Calculated properties

With harmonic transition-state theory on r²SCAN+rVV10//rev-vdW-DF2, we obtain for WOI₄_ads → WI₄_ads + O_ads on silicon-terminated tetragonal WSi₂(112) (remark: the same calculation in rev-vdW-DF2 missed its lab check on barriers; the surface itself rearranges; only an estimate, as no saddle converged) a log10 k_fwd (s⁻¹) at 200 °C of 4.6, a log10 k_fwd (s⁻¹) at 300 °C of 6.0, a log10 k_fwd (s⁻¹) at 400 °C of 7.0, a lg(k_rev/s⁻¹) at 300 °C, site-normalised, unit coverages of 4.2 and a log10 γ at 300 °C, γ = reaction probability per gas-surface collision of 0.0.